Relaxed structures from a DFT study of the reaction OH* + MeOH → OMe* + H2O (surface group's replacement) on hydroxylated bixbyite In2O3(111), with 3.4 bridging OH per nm²

They can include metastable forms and reference structures, such as a clean host or a free molecule. Learned potentials proposed many of the starting structures, and made any amorphous part.

A slab (CH16In48O79), relaxed in r2SCAN+rVV10 with the first 49 atoms held:
144
Lattice="14.3236 0 0 -7.1618 12.4046 0 0 0 25" pbc="T T F"
H 4.276 0.312 6.001
H 11.913 3.546 6
H 5.291 8.563 6
H 0.086 6.326 6.257
H -1.729 9.163 6.256
H 1.632 9.319 6.257
O 4.125 0.157 6.938
O 12.12 3.493 6.937
O 5.232 8.755 6.94
O -0.043 6.332 7.211
O 1.694 9.202 7.211
O -1.659 9.272 7.21
O 3.449 5.996 7.622
O -3.697 6.417 7.621
O 0.241 12.394 7.621
O 8.838 3.029 7.812
O 5.363 3.233 7.812
O 7.277 6.14 7.812
O 10.528 0.131 7.859
O 2.008 3.218 7.858
O 8.942 9.053 7.859
In -1.904 5.331 8.169
In 3.492 8.091 8.17
In -1.595 11.385 8.169
In 3.666 1.933 8.328
In 7.031 1.986 8.265
In 10.812 2.209 8.328
In 9.084 5.096 8.264
In 5.364 5.319 8.264
In 7 8.26 8.328
In -0.003 8.269 8.389
In 1.7 5.216 8.525
In -3.497 8.32 8.525
In 1.79 11.269 8.525
In 0.347 2.245 8.673
In -5.394 10.978 8.673
In 5.04 11.583 8.672
O 1.87 0.644 8.817
O 12.826 1.298 8.816
O 6.782 10.46 8.818
O -0.257 4.351 9.133
O 3.517 10.007 9.134
O -3.268 10.448 9.133
O 5.279 0.783 9.196
O 11.002 4.181 9.196
O 5.197 7.437 9.195
O -1.653 7.294 9.305
O 1.667 7.327 9.305
O -0.021 10.185 9.306
O 7.318 2.256 10.322
O 5.458 4.941 10.323
O 8.724 5.214 10.33
O 10.552 1.844 10.525
O 3.478 2.344 10.522
O 7.449 8.217 10.525
O 1.938 4.88 10.688
O -3.907 8.28 10.689
O 1.964 11.641 10.696
O 0.291 2.021 10.848
O -5.561 11.139 10.849
O 5.253 11.646 10.853
In 2.055 0.872 11.168
In 5.407 1.293 11.197
In 12.537 1.345 11.162
In 10.506 4.053 11.206
In 5.566 7.071 11.203
In 6.884 10.188 11.164
In 0.001 4.14 11.314
In -3.58 10.332 11.313
In 3.564 10.326 11.333
In 7.164 4.137 11.365
In 8.759 1.199 11.454
In 3.82 4.219 11.45
In 1.79 6.927 11.459
In 8.904 6.99 11.462
In -2.055 7.396 11.454
In 0.275 10.484 11.464
O -0.292 6.252 11.777
O 1.897 9.014 11.801
O -1.607 9.53 11.767
O -1.932 3.385 11.949
O 5.194 9.041 11.939
O -3.267 12.386 11.947
O 6.872 0.071 12.103
O 10.848 5.932 12.134
O 3.77 6.404 12.11
O 5.607 3.041 12.375
O 8.892 3.324 12.374
O 6.995 6.035 12.378
O 12.651 0.942 13.307
O 1.647 0.979 13.314
O 7.18 10.481 13.315
O 9.13 0.835 13.466
O 0.269 3.945 13.495
O 3.332 4.056 13.453
O 9.028 7.484 13.463
O -3.875 10.197 13.492
O 3.599 10.647 13.537
O 0.37 10.265 13.741
O 1.501 6.95 13.814
O -1.854 7.63 13.809
In -1.747 9.698 13.949
In -0.348 6.034 13.956
In 2.089 9.047 14.023
In -1.689 3.055 14.109
In 5.375 9.392 14.098
In -3.68 12.34 14.108
In 7.161 12.401 14.212
In 7.294 0.027 14.274
In 3.525 6.026 14.308
In -3.665 6.352 14.327
In 10.853 0.179 14.437
In 8.968 2.959 14.442
In 5.238 3.153 14.445
In 1.897 2.931 14.465
In 7.289 6.286 14.452
In 8.762 9.294 14.467
O 3.853 8.077 14.709
O -2.006 5.053 14.775
O -1.792 11.623 14.776
O 7.062 2.117 14.896
O 8.967 5.048 14.893
O 5.491 5.21 14.896
O 3.679 1.833 15.044
O 10.891 2.258 15.043
O 6.932 8.299 15.056
O 0.028 1.939 15.403
O -5.497 11.407 15.405
O 5.466 11.483 15.415
O 2.214 4.761 15.724
O -4.106 8.119 15.704
O 1.899 12.012 15.83
O 1.607 9.497 16.184
H 1.692 10.511 16.179
H -0.111 1.951 16.356
H 5.54 11.389 16.37
H -5.415 11.524 16.357
H 8.975 0.185 16.597
H 2.51 4.652 16.632
H -4.245 7.962 16.642
H 2.345 7.864 17.168
C 2.394 8.949 17.243
H 3.441 9.247 17.158
H 1.984 9.266 18.205

A slab (CH16In48O79), relaxed in r2SCAN+rVV10 with the first 49 atoms held:
144
Lattice="14.3236 0 0 -7.1618 12.4046 0 0 0 25" pbc="T T F"
H 4.276 0.312 6.001
H 11.913 3.546 6
H 5.291 8.563 6
H 0.086 6.326 6.257
H -1.729 9.163 6.256
H 1.632 9.319 6.257
O 4.125 0.157 6.938
O 12.12 3.493 6.937
O 5.232 8.755 6.94
O -0.043 6.332 7.211
O 1.694 9.202 7.211
O -1.659 9.272 7.21
O 3.449 5.996 7.622
O -3.697 6.417 7.621
O 0.241 12.394 7.621
O 8.838 3.029 7.812
O 5.363 3.233 7.812
O 7.277 6.14 7.812
O 10.528 0.131 7.859
O 2.008 3.218 7.858
O 8.942 9.053 7.859
In -1.904 5.331 8.169
In 3.492 8.091 8.17
In -1.595 11.385 8.169
In 3.666 1.933 8.328
In 7.031 1.986 8.265
In 10.812 2.209 8.328
In 9.084 5.096 8.264
In 5.364 5.319 8.264
In 7 8.26 8.328
In -0.003 8.269 8.389
In 1.7 5.216 8.525
In -3.497 8.32 8.525
In 1.79 11.269 8.525
In 0.347 2.245 8.673
In -5.394 10.978 8.673
In 5.04 11.583 8.672
O 1.87 0.644 8.817
O 12.826 1.298 8.816
O 6.782 10.46 8.818
O -0.257 4.351 9.133
O 3.517 10.007 9.134
O -3.268 10.448 9.133
O 5.279 0.783 9.196
O 11.002 4.181 9.196
O 5.197 7.437 9.195
O -1.653 7.294 9.305
O 1.667 7.327 9.305
O -0.021 10.185 9.306
O 7.317 2.256 10.322
O 5.456 4.942 10.324
O 8.724 5.213 10.33
O 10.552 1.845 10.525
O 3.478 2.344 10.524
O 7.448 8.218 10.525
O 1.937 4.881 10.688
O -3.907 8.279 10.688
O 1.964 11.641 10.696
O 0.292 2.02 10.848
O -5.561 11.14 10.849
O 5.252 11.646 10.853
In 2.056 0.872 11.169
In 5.407 1.294 11.197
In 12.538 1.345 11.161
In 10.506 4.052 11.205
In 5.562 7.073 11.205
In 6.884 10.187 11.165
In 0.003 4.139 11.312
In -3.581 10.332 11.31
In 3.565 10.325 11.335
In 7.163 4.138 11.365
In 8.759 1.2 11.452
In 3.818 4.221 11.454
In 1.791 6.93 11.461
In 8.903 6.99 11.462
In -2.055 7.393 11.452
In 0.278 10.481 11.464
O -0.29 6.251 11.776
O 1.899 9.016 11.806
O -1.607 9.528 11.761
O -1.932 3.385 11.948
O 5.195 9.044 11.941
O -3.266 12.384 11.949
O 6.87 0.067 12.103
O 10.85 5.931 12.134
O 3.767 6.403 12.112
O 5.606 3.041 12.376
O 8.891 3.325 12.373
O 6.996 6.037 12.377
O 12.653 0.942 13.306
O 1.649 0.977 13.314
O 7.184 10.48 13.314
O 9.131 0.835 13.462
O 0.269 3.941 13.491
O 3.331 4.058 13.457
O 9.032 7.484 13.463
O -3.873 10.197 13.49
O 3.596 10.65 13.54
O 0.366 10.26 13.744
O 1.493 6.963 13.825
O -1.853 7.628 13.811
In -1.753 9.697 13.935
In -0.345 6.027 13.952
In 2.099 9.054 14.039
In -1.688 3.054 14.108
In 5.378 9.395 14.106
In -3.678 12.339 14.11
In 7.163 12.4 14.213
In 7.295 0.031 14.269
In 3.52 6.03 14.317
In -3.663 6.35 14.325
In 10.856 0.182 14.434
In 8.968 2.961 14.441
In 5.237 3.156 14.446
In 1.897 2.927 14.465
In 7.287 6.286 14.452
In 8.765 9.292 14.468
O 3.859 8.077 14.695
O -2.003 5.053 14.778
O -1.788 11.615 14.787
O 7.062 2.117 14.894
O 8.967 5.049 14.893
O 5.49 5.211 14.896
O 3.682 1.83 15.043
O 10.891 2.261 15.04
O 6.94 8.299 15.056
O 0.029 1.938 15.403
O -5.49 11.406 15.404
O 5.469 11.481 15.409
O 2.197 4.759 15.706
O -4.096 8.122 15.71
O 1.904 12.031 15.831
O 1.685 9.527 16.233
H 1.783 10.541 16.207
H -0.109 1.947 16.356
H 0.086 8.24 16.38
H 5.528 11.365 16.363
H -5.411 11.52 16.357
H -0.342 9.971 16.485
H 8.998 0.209 16.595
H 2.423 4.701 16.639
H -4.285 7.939 16.635
C 0.4 9.214 16.765
H 0.448 9.155 17.855

A slab (CH16In48O79), relaxed in r2SCAN+rVV10 with the first 49 atoms held:
144
Lattice="14.3236 0 0 -7.1618 12.4046 0 0 0 25" pbc="T T F"
H 4.276 0.312 6.001
H 11.913 3.546 6
H 5.291 8.563 6
H 0.086 6.326 6.257
H -1.729 9.163 6.256
H 1.632 9.319 6.257
O 4.125 0.157 6.938
O 12.12 3.493 6.937
O 5.232 8.755 6.94
O -0.043 6.332 7.211
O 1.694 9.202 7.211
O -1.659 9.272 7.21
O 3.449 5.996 7.622
O -3.697 6.417 7.621
O 0.241 12.394 7.621
O 8.838 3.029 7.812
O 5.363 3.233 7.812
O 7.277 6.14 7.812
O 10.528 0.131 7.859
O 2.008 3.218 7.858
O 8.942 9.053 7.859
In -1.904 5.331 8.169
In 3.492 8.091 8.17
In -1.595 11.385 8.169
In 3.666 1.933 8.328
In 7.031 1.986 8.265
In 10.812 2.209 8.328
In 9.084 5.096 8.264
In 5.364 5.319 8.264
In 7 8.26 8.328
In -0.003 8.269 8.389
In 1.7 5.216 8.525
In -3.497 8.32 8.525
In 1.79 11.269 8.525
In 0.347 2.245 8.673
In -5.394 10.978 8.673
In 5.04 11.583 8.672
O 1.87 0.644 8.817
O 12.826 1.298 8.816
O 6.782 10.46 8.818
O -0.257 4.351 9.133
O 3.517 10.007 9.134
O -3.268 10.448 9.133
O 5.279 0.783 9.196
O 11.002 4.181 9.196
O 5.197 7.437 9.195
O -1.653 7.294 9.305
O 1.667 7.327 9.305
O -0.021 10.185 9.306
O 7.317 2.249 10.326
O 5.454 4.947 10.326
O 8.72 5.215 10.328
O 10.552 1.844 10.525
O 3.477 2.34 10.52
O 7.448 8.217 10.526
O 1.942 4.881 10.689
O -3.909 8.28 10.688
O 1.961 11.642 10.696
O 0.29 2.02 10.849
O -5.562 11.14 10.848
O 5.256 11.642 10.851
In 2.056 0.872 11.168
In 5.417 1.281 11.205
In 12.533 1.342 11.171
In 10.504 4.05 11.207
In 5.568 7.069 11.203
In 6.885 10.185 11.165
In 0.002 4.137 11.313
In -3.585 10.333 11.311
In 3.569 10.331 11.322
In 7.164 4.134 11.367
In 3.822 4.211 11.45
In 8.759 1.201 11.464
In 1.79 6.924 11.452
In 8.905 6.988 11.463
In -2.058 7.397 11.452
In 0.263 10.494 11.46
O -0.289 6.254 11.773
O 1.888 9.019 11.779
O -1.611 9.532 11.765
O -1.93 3.386 11.948
O 5.192 9.034 11.949
O -3.266 12.385 11.948
O 6.878 0.059 12.131
O 10.849 5.932 12.132
O 3.768 6.421 12.127
O 5.596 3.043 12.366
O 8.89 3.338 12.378
O 6.995 6.034 12.378
O 12.643 0.932 13.312
O 1.648 0.979 13.313
O 7.184 10.48 13.311
O 3.325 4.057 13.45
O 9.14 0.86 13.461
O 0.27 3.951 13.494
O 9.028 7.485 13.463
O -3.883 10.2 13.488
O 3.601 10.628 13.521
O 1.505 6.966 13.816
O -1.858 7.63 13.808
O 0.349 10.221 13.779
In -0.35 6.037 13.945
In -1.77 9.7 13.945
In 2.083 9.077 13.966
In -1.693 3.052 14.11
In 5.379 9.404 14.104
In -3.675 12.345 14.112
In 7.156 12.402 14.208
In 7.336 0.011 14.336
In 3.523 6.023 14.304
In 10.657 6.346 14.327
In 5.242 3.15 14.441
In 10.822 0.168 14.481
In 1.893 2.93 14.462
In 8.97 2.951 14.454
In 7.29 6.281 14.451
In 8.759 9.294 14.467
O -2 5.059 14.777
O 3.838 8.092 14.795
O -1.79 11.62 14.779
O 7.054 2.125 14.872
O 8.967 5.05 14.895
O 5.48 5.217 14.89
O 3.673 1.84 15.046
O 10.9 2.271 15.035
O 6.925 8.296 15.049
O 0.03 1.941 15.401
O -5.502 11.406 15.402
O 5.463 11.455 15.408
O 2.207 4.778 15.728
O -4.103 8.127 15.706
O 1.905 12.048 15.731
H 2.897 8.576 16.147
O 2.041 9.056 16.34
H 1.902 11.248 16.269
H -0.115 1.954 16.353
H 5.533 11.354 16.363
H -5.424 11.523 16.355
H 2.551 4.638 16.616
H 1.197 7.159 16.587
H -4.267 7.959 16.638
H 0.114 8.558 16.825
C 1.12 8.172 16.993
H 1.317 8.153 18.066

A slab (CH16In48O79), relaxed in r2SCAN+rVV10 with the first 49 atoms held:
144
Lattice="14.3236 0 0 -7.1618 12.4046 0 0 0 25" pbc="T T F"
H 4.276 0.312 6.001
H 11.913 3.546 6
H 5.291 8.563 6
H 0.086 6.326 6.257
H -1.729 9.163 6.256
H 1.632 9.319 6.257
O 4.125 0.157 6.938
O 12.12 3.493 6.937
O 5.232 8.755 6.94
O -0.043 6.332 7.211
O 1.694 9.202 7.21
O -1.659 9.272 7.21
O 3.449 5.996 7.622
O -3.696 6.416 7.621
O 0.241 12.394 7.621
O 8.838 3.029 7.812
O 5.363 3.233 7.812
O 7.277 6.14 7.812
O 10.528 0.13 7.859
O 2.008 3.218 7.858
O 8.942 9.052 7.859
In -1.904 5.331 8.169
In 3.492 8.091 8.17
In -1.595 11.385 8.169
In 3.666 1.933 8.328
In 7.031 1.986 8.265
In 10.812 2.209 8.328
In 9.084 5.096 8.264
In 5.364 5.319 8.264
In 7 8.26 8.328
In -0.003 8.269 8.389
In 1.7 5.216 8.525
In -3.497 8.32 8.525
In 1.79 11.269 8.525
In 0.347 2.245 8.673
In -5.394 10.978 8.673
In 5.04 11.583 8.672
O 1.87 0.644 8.817
O 12.826 1.298 8.816
O 6.782 10.46 8.818
O -0.257 4.351 9.133
O 3.517 10.007 9.134
O -3.268 10.448 9.133
O 5.279 0.783 9.196
O 11.002 4.181 9.196
O 5.198 7.437 9.195
O -1.653 7.294 9.305
O 1.667 7.327 9.305
O -0.021 10.185 9.306
O 7.318 2.256 10.322
O 5.457 4.941 10.324
O 8.724 5.214 10.33
O 10.553 1.845 10.526
O 3.477 2.343 10.524
O 7.448 8.218 10.527
O 1.938 4.88 10.688
O -3.907 8.28 10.689
O 1.965 11.641 10.696
O 0.291 2.021 10.848
O -5.561 11.139 10.849
O 5.253 11.646 10.853
In 2.054 0.872 11.168
In 5.408 1.292 11.198
In 12.538 1.345 11.162
In 10.507 4.055 11.207
In 5.565 7.07 11.203
In 6.883 10.188 11.164
In 0.002 4.141 11.314
In -3.579 10.332 11.314
In 3.564 10.326 11.334
In 7.165 4.138 11.365
In 8.76 1.2 11.454
In 3.819 4.219 11.45
In 1.791 6.926 11.46
In 8.904 6.99 11.462
In -2.054 7.398 11.455
In 0.275 10.484 11.466
O -0.292 6.252 11.776
O 1.899 9.014 11.801
O -1.608 9.532 11.768
O -1.931 3.386 11.949
O 5.194 9.041 11.939
O -3.268 12.386 11.948
O 6.873 0.07 12.103
O 10.85 5.933 12.135
O 3.769 6.405 12.112
O 5.607 3.041 12.375
O 8.893 3.324 12.373
O 6.996 6.036 12.378
O 12.651 0.942 13.307
O 1.649 0.977 13.316
O 7.179 10.48 13.317
O 9.133 0.836 13.465
O 0.268 3.945 13.496
O 3.333 4.055 13.453
O 9.028 7.485 13.463
O -3.875 10.198 13.495
O 3.602 10.647 13.539
O 0.372 10.267 13.742
O 1.501 6.95 13.815
O -1.854 7.63 13.812
In -0.348 6.034 13.956
In 2.089 9.047 14.025
In -1.746 9.698 13.951
In -1.689 3.055 14.11
In 5.374 9.389 14.098
In -3.678 12.341 14.109
In 7.16 12.402 14.214
In 7.296 0.028 14.275
In 3.525 6.025 14.31
In -3.665 6.351 14.327
In 10.854 0.18 14.437
In 8.969 2.96 14.442
In 5.241 3.153 14.446
In 1.896 2.93 14.464
In 7.29 6.284 14.452
In 8.761 9.294 14.468
O 3.85 8.076 14.715
O -2.004 5.054 14.777
O -1.789 11.621 14.779
O 7.064 2.117 14.902
O 8.968 5.047 14.899
O 5.491 5.21 14.902
O 3.679 1.834 15.043
O 10.892 2.26 15.042
O 6.933 8.297 15.053
O 0.027 1.941 15.404
O -5.502 11.407 15.409
O 5.465 11.491 15.42
O 2.211 4.759 15.721
O -4.103 8.118 15.703
O 1.893 12.018 15.831
O 1.599 9.501 16.186
H 1.689 10.514 16.177
H -0.116 1.954 16.357
H 5.537 11.403 16.376
H -5.423 11.524 16.361
H 8.963 0.193 16.595
H 2.498 4.655 16.633
H -4.233 7.966 16.643
H 3.438 9.191 17.137
H 2.264 7.876 17.232
C 2.377 8.959 17.255
H 2.006 9.341 18.209

A slab (CH14In48O78), relaxed in r2SCAN+rVV10 with the first 49 atoms held:
141
Lattice="14.3236 0 0 -7.1618 12.4046 0 0 0 25" pbc="T T F"
H 4.276 0.312 6.001
H 11.913 3.546 6
H 5.291 8.563 6
H 0.086 6.326 6.257
H -1.729 9.163 6.256
H 1.632 9.319 6.257
O 4.125 0.157 6.938
O 12.12 3.493 6.937
O 5.232 8.755 6.94
O -0.043 6.332 7.211
O 1.694 9.202 7.211
O -1.659 9.272 7.21
O 3.449 5.996 7.622
O -3.697 6.417 7.621
O 0.241 12.394 7.621
O 8.838 3.029 7.812
O 5.363 3.233 7.812
O 7.277 6.14 7.812
O 10.528 0.131 7.859
O 2.008 3.218 7.858
O 8.942 9.053 7.859
In -1.904 5.331 8.169
In 3.492 8.091 8.17
In -1.595 11.385 8.169
In 3.666 1.933 8.328
In 7.031 1.986 8.265
In 10.812 2.209 8.328
In 9.084 5.096 8.264
In 5.364 5.319 8.264
In 7 8.26 8.328
In -0.003 8.269 8.389
In 1.7 5.216 8.525
In -3.497 8.32 8.525
In 1.79 11.269 8.525
In 0.347 2.245 8.673
In -5.394 10.978 8.673
In 5.04 11.583 8.672
O 1.87 0.644 8.817
O 12.826 1.298 8.816
O 6.782 10.46 8.818
O -0.257 4.351 9.133
O 3.517 10.007 9.134
O -3.268 10.448 9.133
O 5.279 0.783 9.196
O 11.002 4.181 9.196
O 5.197 7.437 9.195
O -1.653 7.294 9.305
O 1.667 7.327 9.305
O -0.021 10.185 9.306
O 7.312 2.245 10.328
O 5.448 4.945 10.328
O 8.718 5.21 10.328
O 10.55 1.842 10.525
O 3.479 2.343 10.525
O 7.449 8.216 10.525
O 1.941 4.882 10.69
O -3.907 8.279 10.69
O 1.958 11.645 10.69
O 0.291 2.021 10.848
O -5.56 11.139 10.848
O 5.262 11.647 10.847
In 2.056 0.873 11.168
In 5.414 1.282 11.206
In 12.536 1.345 11.167
In 10.501 4.049 11.206
In 5.562 7.07 11.205
In 6.887 10.184 11.168
In 0 4.138 11.313
In -3.581 10.332 11.313
In 3.574 10.336 11.312
In 7.16 4.134 11.367
In 8.758 1.198 11.462
In 3.818 4.217 11.462
In 1.785 6.926 11.455
In 8.902 6.987 11.462
In -2.059 7.392 11.456
In 0.265 10.488 11.455
O -0.293 6.25 11.774
O 1.889 9.027 11.774
O -1.605 9.53 11.775
O -1.934 3.386 11.946
O 5.193 9.036 11.945
O -3.265 12.383 11.948
O 6.873 0.046 12.132
O 10.841 5.93 12.132
O 3.763 6.425 12.132
O 5.597 3.041 12.375
O 8.887 3.327 12.376
O 6.994 6.032 12.376
O 12.647 0.94 13.311
O 1.649 0.978 13.312
O 7.18 10.484 13.313
O 9.129 0.844 13.464
O 0.265 3.945 13.49
O 3.325 4.072 13.463
O 9.022 7.486 13.463
O -3.882 10.2 13.491
O 3.613 10.662 13.486
O 1.489 6.981 13.805
O -1.865 7.621 13.805
O 0.365 10.201 13.813
In -0.347 6.031 13.954
In 2.109 9.09 13.95
In -1.77 9.686 13.955
In -1.695 3.054 14.108
In 5.361 9.41 14.108
In -3.674 12.343 14.11
In 14.32 -0.001 14.21
In 7.327 0.006 14.326
In 3.497 6.053 14.327
In 10.651 6.345 14.327
In 5.233 3.166 14.449
In 7.282 6.286 14.449
In 10.835 0.177 14.458
In 1.893 2.931 14.463
In 8.961 2.951 14.45
In 8.75 9.296 14.464
O -2.006 5.055 14.775
O 3.782 8.143 14.777
O -1.785 11.611 14.778
O 7.05 2.121 14.889
O 8.958 5.049 14.891
O 5.467 5.236 14.89
O 3.676 1.837 15.04
O 10.89 2.269 15.038
O 6.91 8.298 15.04
O 0.028 1.939 15.402
O -5.502 11.406 15.404
O 5.459 11.462 15.407
O 2.175 4.782 15.698
O -4.112 8.127 15.699
O 1.929 11.93 15.698
H -0.112 1.949 16.355
H 5.527 11.344 16.361
H -5.425 11.521 16.357
H 2.367 4.744 16.639
H -4.242 7.979 16.64
C 1.867 11.863 17.107
H 0.958 11.343 17.432
H 2.723 11.306 17.51
H 9.026 0.456 17.566

A slab (CH14In48O78), relaxed in r2SCAN+rVV10 with the first 49 atoms held:
141
Lattice="14.3236 0 0 -7.1618 12.4046 0 0 0 25" pbc="T T F"
H 4.276 0.312 6.001
H 11.913 3.546 6
H 5.291 8.563 6
H 0.086 6.326 6.257
H -1.729 9.163 6.256
H 1.632 9.319 6.257
O 4.125 0.157 6.938
O 12.12 3.493 6.937
O 5.232 8.755 6.94
O -0.043 6.332 7.211
O 1.694 9.202 7.211
O -1.659 9.272 7.21
O 3.449 5.996 7.622
O -3.697 6.417 7.621
O 0.241 12.394 7.621
O 8.838 3.029 7.812
O 5.363 3.233 7.812
O 7.277 6.14 7.812
O 10.528 0.131 7.859
O 2.008 3.218 7.858
O 8.942 9.053 7.859
In -1.904 5.331 8.169
In 3.492 8.091 8.17
In -1.595 11.385 8.169
In 3.666 1.933 8.328
In 7.031 1.986 8.265
In 10.812 2.209 8.328
In 9.084 5.096 8.264
In 5.364 5.319 8.264
In 7 8.26 8.328
In -0.003 8.269 8.389
In 1.7 5.216 8.525
In -3.497 8.32 8.525
In 1.79 11.269 8.525
In 0.347 2.245 8.673
In -5.394 10.978 8.673
In 5.04 11.583 8.672
O 1.87 0.644 8.817
O 12.826 1.298 8.816
O 6.782 10.46 8.818
O -0.257 4.351 9.133
O 3.517 10.007 9.134
O -3.268 10.448 9.133
O 5.279 0.783 9.196
O 11.002 4.181 9.196
O 5.197 7.437 9.195
O -1.653 7.294 9.305
O 1.667 7.327 9.305
O -0.021 10.185 9.306
O 7.313 2.245 10.329
O 5.449 4.946 10.327
O 8.718 5.213 10.327
O 10.55 1.842 10.525
O 3.478 2.341 10.523
O 7.448 8.217 10.525
O 1.941 4.879 10.688
O -3.906 8.281 10.691
O 1.959 11.646 10.693
O 0.291 2.02 10.847
O -5.559 11.138 10.848
O 5.261 11.646 10.847
In 2.056 0.872 11.168
In 5.416 1.282 11.206
In 12.536 1.345 11.167
In 10.501 4.05 11.206
In 5.562 7.071 11.205
In 6.886 10.184 11.169
In 0 4.137 11.312
In -3.58 10.332 11.314
In 3.573 10.338 11.314
In 7.16 4.135 11.367
In 8.76 1.202 11.465
In 3.819 4.215 11.459
In 1.784 6.921 11.45
In 8.902 6.988 11.462
In -2.058 7.393 11.456
In 0.266 10.49 11.455
O -0.294 6.249 11.772
O 1.885 9.025 11.767
O -1.602 9.532 11.778
O -1.933 3.386 11.944
O 5.19 9.037 11.947
O -3.264 12.383 11.948
O 6.876 0.045 12.136
O 10.841 5.932 12.132
O 3.762 6.424 12.13
O 5.595 3.042 12.371
O 8.887 3.334 12.377
O 6.993 6.034 12.376
O 12.647 0.937 13.308
O 1.648 0.976 13.312
O 7.179 10.482 13.313
O 9.128 0.86 13.468
O 0.266 3.944 13.488
O 3.324 4.069 13.46
O 9.023 7.488 13.463
O -3.88 10.2 13.492
O 3.604 10.657 13.497
O 1.491 6.968 13.798
O -1.863 7.623 13.804
O 0.374 10.197 13.834
In 2.108 9.067 13.935
In -0.35 6.029 13.952
In -1.765 9.687 13.959
In -1.693 3.056 14.106
In 5.36 9.409 14.11
In -3.673 12.342 14.11
In 7.157 12.402 14.21
In 7.327 0.016 14.328
In 3.5 6.046 14.326
In 10.651 6.347 14.327
In 5.231 3.165 14.446
In 7.282 6.286 14.449
In 10.833 0.184 14.458
In 1.892 2.928 14.463
In 8.962 2.955 14.455
In 8.75 9.297 14.465
O -2.005 5.057 14.775
O 3.783 8.135 14.776
O -1.782 11.613 14.777
O 7.045 2.13 14.877
O 8.958 5.053 14.893
O 5.467 5.235 14.888
O 3.675 1.835 15.039
O 10.896 2.277 15.028
O 6.91 8.299 15.041
O 0.028 1.938 15.401
O -5.503 11.405 15.404
O 5.454 11.46 15.407
O 2.178 4.778 15.698
O -4.11 8.129 15.699
O 1.916 12.017 15.712
H -0.114 1.949 16.354
H 5.522 11.347 16.361
H -5.427 11.52 16.357
H 2.531 10.183 16.51
H 2.374 4.737 16.639
H -4.242 7.979 16.64
C 1.922 11.073 16.755
H 0.907 10.724 16.98
H 2.335 11.497 17.68

A slab (CH14In48O78), relaxed in r2SCAN+rVV10 with the first 49 atoms held:
141
Lattice="14.3236 0 0 -7.1618 12.4046 0 0 0 25" pbc="T T F"
H 4.276 0.312 6.001
H 11.913 3.546 6
H 5.291 8.563 6
H 0.086 6.326 6.257
H -1.729 9.163 6.256
H 1.632 9.319 6.257
O 4.125 0.157 6.938
O 12.12 3.493 6.937
O 5.232 8.755 6.94
O -0.043 6.332 7.211
O 1.694 9.202 7.211
O -1.659 9.272 7.21
O 3.449 5.996 7.622
O -3.697 6.417 7.621
O 0.241 12.394 7.621
O 8.838 3.029 7.812
O 5.363 3.233 7.812
O 7.277 6.14 7.812
O 10.528 0.131 7.859
O 2.008 3.218 7.858
O 8.942 9.053 7.859
In -1.904 5.331 8.169
In 3.492 8.091 8.17
In -1.595 11.385 8.169
In 3.666 1.933 8.328
In 7.031 1.986 8.265
In 10.812 2.209 8.328
In 9.084 5.096 8.264
In 5.364 5.319 8.264
In 7 8.26 8.328
In -0.003 8.269 8.389
In 1.7 5.216 8.525
In -3.497 8.32 8.525
In 1.79 11.269 8.525
In 0.347 2.245 8.673
In -5.394 10.978 8.673
In 5.04 11.583 8.672
O 1.87 0.644 8.817
O 12.826 1.298 8.816
O 6.782 10.46 8.818
O -0.257 4.351 9.133
O 3.517 10.007 9.134
O -3.268 10.448 9.133
O 5.279 0.783 9.196
O 11.002 4.181 9.196
O 5.197 7.437 9.195
O -1.653 7.294 9.305
O 1.667 7.327 9.305
O -0.021 10.185 9.306
O 7.322 2.234 10.337
O 5.448 4.936 10.328
O 8.721 5.177 10.339
O 10.543 1.829 10.547
O 3.468 2.359 10.522
O 7.47 8.197 10.51
O 1.93 4.91 10.697
O -3.902 8.271 10.691
O 1.954 11.649 10.7
O 0.292 2.03 10.843
O -5.555 11.139 10.84
O 5.278 11.644 10.831
In 2.048 0.874 11.159
In 5.38 1.317 11.184
In 12.543 1.337 11.165
In 10.496 4.024 11.208
In 5.575 7.051 11.2
In 6.898 10.172 11.153
In -0.002 4.152 11.315
In -3.579 10.332 11.305
In 3.588 10.307 11.285
In 7.159 4.111 11.373
In 8.763 1.176 11.517
In 3.799 4.243 11.465
In 1.779 6.975 11.495
In 8.91 6.968 11.459
In -2.06 7.382 11.459
In 0.272 10.468 11.457
O -0.289 6.262 11.79
O 1.888 9.064 11.842
O -1.606 9.527 11.776
O -1.934 3.38 11.945
O 5.228 9.011 11.914
O -3.275 12.392 11.948
O 6.838 0.058 12.067
O 10.838 5.909 12.128
O 3.759 6.436 12.126
O 5.582 3.047 12.386
O 8.889 3.255 12.4
O 7.002 6.008 12.375
O 12.649 0.94 13.307
O 1.628 0.99 13.298
O 7.213 10.473 13.291
O 3.725 10.688 13.366
O 0.257 3.956 13.488
O 3.304 4.108 13.47
O 9.026 7.456 13.466
O -3.896 10.185 13.467
O 9.027 0.746 13.619
O 1.474 7.067 13.848
O -1.878 7.609 13.805
O 0.306 10.285 13.827
In -0.327 6.045 13.977
In -1.802 9.672 13.953
In -1.704 3.042 14.106
In 2.15 9.301 14.1
In 5.395 9.403 14.078
In -3.742 12.348 14.101
In 7.089 0.075 14.189
In 7.159 12.394 14.2
In 3.461 6.116 14.323
In 10.653 6.323 14.325
In 7.278 6.276 14.449
In 10.867 0.101 14.455
In 8.937 2.922 14.483
In 1.872 2.954 14.467
In 5.174 3.216 14.452
In 8.757 9.278 14.452
O -2.003 5.042 14.775
O 3.806 8.182 14.754
O -1.884 11.606 14.796
O 6.983 2.133 14.89
O 8.948 5.019 14.891
O 5.442 5.271 14.892
O 3.644 1.852 15.03
O 10.87 2.205 15.024
O 6.93 8.29 15.036
O 0.018 1.945 15.397
O -5.483 11.41 15.39
O 5.532 11.434 15.374
O 2.145 4.81 15.691
O -4.097 8.123 15.69
O 2.517 11.064 15.65
H -0.122 1.95 16.35
H 5.531 11.284 16.325
H -5.4 11.539 16.34
H 8.434 0.095 16.532
H 2.291 4.799 16.641
H -4.222 7.992 16.634
H 0.682 10.826 16.596
C 1.591 11.443 16.636
H 2.001 11.352 17.651
